Computed values

[ωB97M-V/SMD//B3LYP-D4 with 12 explicit outer waters and a learned potential's vibrations] aqueous conversion of [La(C2O4)2(H2O)4]⁻ (dodecahedral, singlet, ligand bound by 4 carboxyl O) to [La(C2O4)2(H2O)5]⁻ (square antiprismatic, singlet, ligand bound by 3 carboxyl O), balanced by liquid water; ligand, in any protonation state: oxalate (remark: not checked against measurements; unsure by about 10 kJ/mol): standard-state Gibbs free energy change (25 °C) = 18.0 kJ/mol
[ωB97M-V/SMD//B3LYP-D4 with 12 explicit outer waters and a learned potential's vibrations] the aqueous conversion of [CeF3(OH)(H2O)3]⁻ (capped octahedral, doublet) to [CeF3(OH)(H2O)2]⁻ (octahedral, doublet), balanced by liquid water (remark: not checked against measurements; unsure by about 10 kJ/mol): standard-state Gibbs free energy change (25 °C) = 5.0 kJ/mol
[ωB97M-V/SMD//B3LYP-D4 with 12 explicit outer waters and a learned potential's vibrations] aqueous conversion of [Ag(C3H2O4)2]³⁻ (linear, singlet, ligand bound by 2 carboxyl O) to [Ag(C3H2O4)2]³⁻ (seesaw, singlet, ligand bound by 4 carboxyl O), ligand, in any protonation state: malonate (remark: not checked against measurements; unsure by about 10 kJ/mol): standard-state Gibbs free energy change (25 °C) = 2.0 kJ/mol
[r²SCAN-D4/SMD//B3LYP-D4 with no outer waters] aqueous conversion of [Cu(C4H4O4)(H2O)]⁻ (distorted T-shaped, singlet, ligand bound by 2 carboxyl O) to [Cu(C4H5O4)(OH)]⁻ (linear, singlet, ligand bound by 1 carboxyl O, protonated at carboxyl O), balanced by liquid water; ligand, in any protonation state: succinate (remark: not checked against measurements): standard-state Gibbs free energy change (25 °C) = -6.7 kJ/mol
[ωB97M-V/SMD//B3LYP-D4 with no outer waters] aqueous conversion of [LaCl2(OH)(H2O)4] (distorted pentagonal bipyramidal, singlet) to [LaCl2(OH)(H2O)6] (tricapped trigonal prismatic, singlet), balanced by liquid water (remark: not checked against measurements): standard-state Gibbs free energy change (25 °C) = 12.6 kJ/mol
[ωB97M-V/SMD//B3LYP-D4 with 12 explicit outer waters and a learned potential's vibrations] aqueous conversion of [TeO(C3H3O4)2(OH)3]⁻ (octahedral, singlet, ligand bound by 2 carboxyl O, protonated at carboxyl O ×2) to [Te(C3H2O4)(C3H3O4)(OH)4]⁻ (octahedral, singlet, ligand bound by 2 carboxyl O, protonated at carboxyl O), balanced by liquid water; ligand, in any protonation state: malonate (remark: not checked against measurements; unsure by about 10 kJ/mol): standard-state Gibbs free energy change (25 °C) = 8.0 kJ/mol
[r²SCAN-D4/SMD//B3LYP-D4 with no outer waters] aqueous conversion of [Ce(H2NSO3)(H2O)8]²⁺ (tricapped trigonal prismatic, doublet, ligand bound by 1 sulfuryl O) to [Ce(H2NSO3)(H2O)7]²⁺ (dodecahedral, doublet, ligand bound by 1 sulfuryl O), balanced by liquid water; ligand, in any protonation state: sulfamate (remark: not checked against measurements; Ce's f orbital was held fixed, which can move it by several kJ/mol): standard-state Gibbs free energy change (25 °C) = 2.0 kJ/mol
[LC-ωPBE-D3(BJ)/SMD//B3LYP-D4 with no outer waters] aqueous conversion of [TiO(C2H4O2)(OH)2]²⁻ (distorted square pyramidal, singlet, ligand bound by 2 alcohol O) to [Ti(C2H4O2)(OH)4]²⁻ (octahedral, singlet, ligand bound by 2 alcohol O), balanced by liquid water; ligand, in any protonation state: ethylene glycol (remark: not checked against measurements): standard-state Gibbs free energy change (25 °C) = 16.3 kJ/mol
[LC-ωPBE-D3(BJ)/SMD//B3LYP-D4 with no outer waters] aqueous conversion of [Hf(C4H3O5)(OH)(H2O)3] (distorted capped octahedral, singlet, ligand bound by 1 alcohol O and 2 carboxyl O) to [Hf(C4H4O5)(OH)2(H2O)] (octahedral, singlet, ligand bound by 1 alcohol OH and 2 carboxyl O, protonated at coordinated alcohol O), balanced by liquid water; ligand, in any protonation state: L-malate (remark: not checked against measurements): standard-state Gibbs free energy change (25 °C) = -13.0 kJ/mol
[ωB97M-V/SMD//B3LYP-D4 with no outer waters] aqueous conversion of [Fe(C5H7O2)(OH)(H2O)2] (distorted trigonal bipyramidal, quintet, ligand bound by 2 carbonyl O) to [Fe(C5H7O2)(OH)(H2O)] (tetrahedral, quintet, ligand bound by 2 carbonyl O), balanced by liquid water; ligand, in any protonation state: acetylacetonate (remark: not checked against measurements): standard-state Gibbs free energy change (25 °C) = 4.4 kJ/mol
[ωB97M-V/SMD//B3LYP-D4 with no outer waters] aqueous conversion of [AsO(C2H3O2)2(OH)2]⁻ (trigonal bipyramidal, singlet, ligand bound by 2 carboxyl O) to [AsO2(C2H3O2)2]⁻ (tetrahedral, singlet, ligand bound by 2 carboxyl O), balanced by liquid water; ligand, in any protonation state: acetate (remark: not checked against measurements): standard-state Gibbs free energy change (25 °C) = 10.2 kJ/mol
[ωB97M-V/SMD//B3LYP-D4 with no outer waters] aqueous conversion of [Ti(C6H4O2)(H2O)4]⁺ (octahedral, doublet, ligand bound by 2 phenolic O) to [Ti(C6H5O2)(OH)(H2O)3]⁺ (octahedral, doublet, ligand bound by 1 phenolic O and 1 phenolic OH, protonated at coordinated phenolic O), balanced by liquid water; ligand, in any protonation state: catecholate (remark: not checked against measurements): standard-state Gibbs free energy change (25 °C) = 7.0 kJ/mol
[ωB97M-V/SMD//B3LYP-D4 with no outer waters] aqueous conversion of [Co(C2H7O7P2)(H2O)4]²⁺ (octahedral, singlet, ligand bound by 2 phosphoryl O, protonated at alcohol O and phosphoryl O ×3) to [Co(C2H7O7P2)(H2O)5]²⁺ (octahedral, quintet, ligand bound by 1 phosphoryl O, protonated at phosphoryl O ×4), balanced by liquid water; ligand, in any protonation state: 1-hydroxyethane-1,1-diphosphonate (remark: not checked against measurements): standard-state Gibbs free energy change (25 °C) = 28.3 kJ/mol
[ωB97M-V/SMD//B3LYP-D4 with 12 explicit outer waters and a learned potential's vibrations] aqueous conversion of [Ca(C2H4NO2)(OH)(H2O)5] (capped trigonal prismatic, singlet, ligand bound by 1 carboxyl O) to [Ca(C2H4NO2)(OH)(H2O)4] (capped trigonal prismatic, singlet, ligand bound by 1 amine N and 1 carboxyl O), balanced by liquid water; ligand, in any protonation state: glycinate (remark: not checked against measurements; unsure by about 10 kJ/mol): standard-state Gibbs free energy change (25 °C) = 38.0 kJ/mol
[ωB97M-V/SMD//B3LYP-D4 with 12 explicit outer waters and a learned potential's vibrations] aqueous conversion of [Ca(C6H6O7)(H2O)5] (dodecahedral, singlet, ligand bound by 1 alcohol OH and 2 carboxyl O, protonated at carboxyl O and coordinated alcohol O) to [Ca(C6H6O7)(H2O)7] (dodecahedral, singlet, ligand bound by 1 carboxyl O, protonated at alcohol O and carboxyl O), balanced by liquid water; ligand, in any protonation state: citrate (remark: not checked against measurements; unsure by about 10 kJ/mol): standard-state Gibbs free energy change (25 °C) = 26.0 kJ/mol
[ωB97M-V/SMD//B3LYP-D4 with no outer waters] aqueous conversion of [Mg(C6H6O7)(H2O)3] (octahedral, singlet, ligand bound by 1 alcohol OH and 2 carboxyl O, protonated at carboxyl O and coordinated alcohol O) to [Mg(C6H6O7)(H2O)4] (octahedral, singlet, ligand bound by 1 alcohol OH and 1 carboxyl O, protonated at carboxyl O and coordinated alcohol O), balanced by liquid water; ligand, in any protonation state: citrate (remark: not checked against measurements): standard-state Gibbs free energy change (25 °C) = 28.0 kJ/mol
[ωB97M-V/SMD//B3LYP-D4 with no outer waters] aqueous conversion of [Ce(C7H3NO4)(H2O)6]⁺ (capped square antiprismatic, doublet, ligand bound by 2 carboxyl O and 1 ring N) to [Ce(C7H3NO4)(H2O)5]⁺ (dodecahedral, doublet, ligand bound by 2 carboxyl O and 1 ring N), balanced by liquid water; ligand, in any protonation state: dipicolinate (remark: not checked against measurements): standard-state Gibbs free energy change (25 °C) = 3.9 kJ/mol
[r²SCAN-D4/SMD//B3LYP-D4 with no outer waters] the aqueous conversion of [NbO(H2PO4)2(OH)(H2O)2] (distorted octahedral, singlet, ligand bound by 2 phosphoryl O, protonated at phosphoryl O ×4) to [NbO(H2PO4)(H3PO4)(OH)2(H2O)] (octahedral, singlet, ligand bound by 2 phosphoryl O, protonated at phosphoryl O ×5), balanced by liquid water; ligand, in any protonation state: phosphate (remark: not checked against measurements): standard-state Gibbs free energy change (25 °C) = 1.3 kJ/mol
[ωB97M-V/SMD//B3LYP-D4 with no outer waters] the aqueous conversion of [Pb(H3SiO4)2(H2O)2] (distorted seesaw, singlet, ligand bound by 2 O, protonated at O ×6) to [Pb(H3SiO4)2(H2O)] (trigonal pyramidal, singlet, ligand bound by 2 O, protonated at O ×6), balanced by liquid water; ligand, in any protonation state: silicate (remark: not checked against measurements): standard-state Gibbs free energy change (25 °C) = -13.2 kJ/mol
[ωB97M-V/SMD//B3LYP-D4 with no outer waters] the aqueous conversion of [Zr(C4H4O5)(OH)2(H2O)2] (distorted pentagonal bipyramidal, singlet, ligand bound by 1 alcohol OH and 2 carboxyl O, protonated at coordinated alcohol O) to [Zr(C4H4O5)(OH)2(H2O)] (octahedral, singlet, ligand bound by 1 alcohol OH and 2 carboxyl O, protonated at coordinated alcohol O), balanced by liquid water; ligand, in any protonation state: L-malate (remark: not checked against measurements): standard-state Gibbs free energy change (25 °C) = 0.6 kJ/mol
[r²SCAN-D4/SMD//B3LYP-D4 with no outer waters] aqueous conversion of [Sn(C2H8NO)2(OH)2]²⁺ (distorted seesaw, singlet, ligand bound by 2 alcohol OH, protonated at amine N ×2 and coordinated alcohol O ×2) to [Sn(C2H7NO)2]²⁺ (seesaw, singlet, ligand bound by 2 alcohol OH and 2 amine N, protonated at coordinated alcohol O ×2), balanced by liquid water; ligand, in any protonation state: ethanolamine (remark: not checked against measurements): standard-state Gibbs free energy change (25 °C) = 4.2 kJ/mol
[r²SCAN-D4/SMD//B3LYP-D4 with no outer waters] the aqueous conversion of [La(C2H3O2)(OH)(H2O)7]⁺ (capped square antiprismatic, singlet, ligand bound by 1 carboxyl O) to [La(C2H3O2)(OH)(H2O)6]⁺ (dodecahedral, singlet, ligand bound by 1 carboxyl O), balanced by liquid water; ligand, in any protonation state: acetate (remark: not checked against measurements): standard-state Gibbs free energy change (25 °C) = 2.6 kJ/mol
[LC-ωPBE-D3(BJ)/SMD//B3LYP-D4 with no outer waters] aqueous conversion of [Rh(C3H2O4)(H2O)4]⁺ (octahedral, singlet, ligand bound by 2 carboxyl O) to [Rh(C3H3O4)(OH)(H2O)4]⁺ (octahedral, singlet, ligand bound by 1 carboxyl O, protonated at carboxyl O), balanced by liquid water; ligand, in any protonation state: malonate (remark: not checked against measurements): standard-state Gibbs free energy change (25 °C) = 29.5 kJ/mol
[PBE0-D3(BJ)/SMD//B3LYP-D4 with no outer waters] the aqueous conversion of [Ce(C3H5O3)(H2O)7]²⁺ (tricapped trigonal prismatic, doublet, ligand bound by 1 alcohol OH and 1 carboxyl O, protonated at coordinated alcohol O) to [Ce(C3H5O3)(H2O)7]²⁺ (square antiprismatic, doublet, ligand bound by 1 carboxyl O, protonated at alcohol O), ligand, in any protonation state: L-lactate (remark: not checked against measurements): standard-state Gibbs free energy change (25 °C) = 1.3 kJ/mol